Calculated properties

HSE gives orthorhombic AlGaAsSb in Pmc21 a computed E_g^dir of 0.885 eV.

MS-B86bl gives a two-dimensional structure of monoclinic SnPdS4 in P2/m (2L) a computed E_g^dir of 1.376 eV.

HISS+SOC predicts that monoclinic ZrLa2MgO6 in P21/c has a computed E_g^dir of 6.814 eV.

HSE predicts that the (100) facet of tetragonal Be2RaP2 in I4/mmm (t_film = 9.4 Å) has a computed E_g^dir of 0.742 eV.

HSEsol predicts that the (001) facet of cubic SnF3 in Fm-3m (t_film = 13.0 Å) has a computed E_g^dir of 4.502 eV.

HSE predicts that the (10-11) facet of trigonal Zn2MgN2 in P-3m1 (t_film = 7.7 Å) has a computed E_g^dir of 1.440 eV.

SCAN+rVV10 predicts that monoclinic strontium orthosilicate (Sr2SiO4) in P21/m has a computed E_g^dir of 5.079 eV.

HSE12 gives orthorhombic Fr2Te3 in Cmc21 a computed E_g^dir of 1.595 eV.